## the aqueous cleavage of the Ti-N bond of Ti(OH)3-NHTi(OH)3 (a cluster model of the oxidised surface of a nitride of Ti) by H2SO4, 3 further explicit waters, etchant at 1 mol/L, its parts already together, a path on which the metal first binds the new group
ωB97M-V/SMD//B3LYP-D4 results
remark: this method missed its lab check; rough, as its top isn't a saddle; the metal has fewer neighbors than in many solids, so may react far more easily than its film; the metal may hold too few waters; ωB97M-V's barriers on metals are below measured ones; forms with a further bridge, which can be much lower, were left out
overall free-energy barrier ΔG‡ (25 °C, largest climb from the reactants or any earlier minimum): 40.8 kJ/mol
per-bond log10 TST rate (rate in s⁻¹) for 1 M preassociated etchant at T = 25 °C: 5.6

## the aqueous cleavage of the Si-O bond of Si(OSiH3)(CH3)2-OSiH3 (a cluster model of a low-k organosilicate) by F⁻, 3 further explicit waters, etchant at 1 mol/L, direct path with no adduct
LC-ωPBE-D3(BJ)/SMD//B3LYP-D4 results
remark: this method missed its lab check; a lower path may exist
overall free-energy barrier ΔG‡ (25 °C, largest climb from the reactants or any earlier minimum): 127.7 kJ/mol
common logarithm of the transition-state theory (TST) rate per bond per second in 1 molar etchant at 25 °C: -9.6

## aqueous etch step in which water, assisted by H<sub>3</sub>PO<sub>4</sub>, cleaves the Si-Si bond of the Si cluster model Si(SiH<sub>3</sub>)<sub>2</sub>(OH)-SiH<sub>3</sub>, with 3 extra water molecules treated explicitly, 1 mol L⁻¹ etchant, direct pathway involving no adduct
LC-ωPBE-D3(BJ)/SMD//B3LYP-D4 results
remark: this method missed its lab check
overall free-energy barrier ΔG‡ (25 °C, largest climb from the reactants or any earlier minimum): 135.8 kJ/mol
common logarithm of the transition-state theory (TST) rate per bond per second in 1 molar etchant at 25 °C: -11.0

## the aqueous cleavage of the Si-O bond of Si(OH)3-OSiH3 (a cluster model of SiO2) by H2O2 (keeping its O-O bond), 3 further explicit waters, etchant at 1 mol/L, associative path
r²SCAN-D4/SMD//B3LYP-D4 results
remark: this method missed its lab check
overall free-energy barrier ΔG‡ (25 °C, largest climb from the reactants or any earlier minimum): 85.5 kJ/mol
common logarithm of the transition-state theory (TST) rate per bond per second in 1 molar etchant at 25 °C: -2.2

## Si–O bond-breaking reaction of the HF<sub>2</sub>⁻ anion with the silylated oxide or low-κ film model cluster Si(CH<sub>3</sub>)<sub>3</sub>-OSi(OH)<sub>3</sub> in water, 3 additional explicit water molecules, 1 M etchant, associative mechanism
PBE0-D3(BJ)/SMD//B3LYP-D4 results
remark: this method missed its lab check
overall free-energy barrier ΔG‡ (25 °C, largest climb from the reactants or any earlier minimum): 91.0 kJ/mol
common logarithm of the transition-state theory (TST) rate per bond per second in 1 molar etchant at 25 °C: -3.2

## reaction in which HF, acting with the H<sub>3</sub>O⁺ cation, splits the Hf–O bond of Hf(OH)<sub>3</sub>–OSi(OH)<sub>3</sub> (a cluster model of hafnium silicate) in water, explicit solvation by 3 extra waters, 1 molar etchant in preassociated form, bond from metal to entering group formed first
LC-ωPBE-D3(BJ)/SMD//B3LYP-D4 results
remark: this method missed its lab check; the metal has fewer neighbors than in many solids, so may react far more easily than its film; the metal may hold too few waters; ωB97M-V's barriers on metals are below measured ones; forms with a further bridge, which can be much lower, were left out
overall free-energy barrier ΔG‡ (25 °C, largest climb from the reactants or any earlier minimum): 65.5 kJ/mol
per-bond log10 TST rate (rate in s⁻¹) for 1 M preassociated etchant at T = 25 °C: 1.3

## HF-mediated Ge–O bond breaking with H<sub>3</sub>O⁺ participation in the oxidized-SiGe model compound Ge(OH)<sub>3</sub>-OSi(OH)<sub>3</sub> in water, 3 extra explicit H2O, [preassociated etchant] = 1 M, associative mechanism
ωB97M-V/C-PCM//B3LYP-D4 results
remark: this method missed its lab check
overall free-energy barrier ΔG‡ (25 °C, largest climb from the reactants or any earlier minimum): 31.8 kJ/mol
per-bond log10 TST rate (rate in s⁻¹) for 1 M preassociated etchant at T = 25 °C: 7.2

## the aqueous cleavage of the Al-O bond of Al(OH)2(H2O)-OAl(OH)2(H2O) (a cluster model of Al2O3) by acid hydrolysis with H3O⁺, 3 further explicit waters, etchant at 1 mol/L, hydrolysis
r²SCAN-D4/SMD//B3LYP-D4 results
remark: this method missed its lab check; the metal has fewer neighbors than in many solids, so may react far more easily than its film; the metal may hold too few waters; ωB97M-V's barriers on metals are below measured ones; forms with a further bridge, which can be much lower, were left out
overall free-energy barrier ΔG‡ (25 °C, largest climb from the reactants or any earlier minimum): 47.7 kJ/mol
common logarithm of the transition-state theory (TST) rate per bond per second in 1 molar etchant at 25 °C: 4.4

## the aqueous cleavage of the Sn-O bond of Sn(OH)3-OSn(OH)3 (a cluster model of SnO2) by F⁻, no further explicit waters, etchant at 1 mol/L, a path on which the metal first binds the new group
r²SCAN-D4/SMD//B3LYP-D4 results
remark: this method missed its lab check; the metal has fewer neighbors than in many solids, so may react far more easily than its film; the metal may hold too few waters; with so few waters the separated reactants lie too high, so the etchant seems too reactive; ωB97M-V's barriers on metals are below measured ones; forms with a further bridge, which can be much lower, were left out
overall free-energy barrier ΔG‡ (25 °C, largest climb from the reactants or any earlier minimum): 104.6 kJ/mol
common logarithm of the transition-state theory (TST) rate per bond per second in 1 molar etchant at 25 °C: -5.5

## wet-chemical Si-Si bond oxidation by aqueous peracetic acid in a Si(SiH<sub>3</sub>)(OH)<sub>2</sub>-SiH<sub>3</sub> cluster representing silicon, alternative path (not the lowest found) via multi-step oxidation, 3 extra explicit waters, 1 M etchant
r²SCAN-D4/SMD//B3LYP-D4 results
remark: this method missed its lab check; rough, as a constrained structure stands in for a saddle
overall free-energy barrier ΔG‡ (25 °C, largest climb from the reactants or any earlier minimum): 71.1 kJ/mol

## aqueous cleavage of the Si-O bond of Si(OH)-O at a corner of the cage Si4O6, whose other corners bear H (a cluster model of SiO2) by HF with H3O⁺, 3 extra explicit H2O, [preassociated etchant] = 1 M, associative mechanism
ωB97M-V/C-PCM//B3LYP-D4 results
remark: this method missed its lab check
overall free-energy barrier ΔG‡ (25 °C, largest climb from the reactants or any earlier minimum): 64.0 kJ/mol
per-bond log10 TST rate (rate in s⁻¹) for 1 M preassociated etchant at T = 25 °C: 1.6

## hydrolysis of the Sn–O bond in the SnO<sub>2</sub> cluster model Sn(OH)<sub>3</sub>-OSn(OH)<sub>3</sub> by H2O in aqueous solution, 1 further explicit water, in pure water, hydrolysis
ωB97M-V/C-PCM//B3LYP-D4 results
remark: this method missed its lab check; the metal has fewer neighbors than in many solids, so may react far more easily than its film; the metal may hold too few waters; ωB97M-V's barriers on metals are below measured ones; forms with a further bridge, which can be much lower, were left out
overall free-energy barrier ΔG‡ (25 °C, largest climb from the reactants or any earlier minimum): 43.4 kJ/mol
decadic logarithm of the Eyring–Polanyi rate per bond in s⁻¹ at 25 °C in neat water: 5.2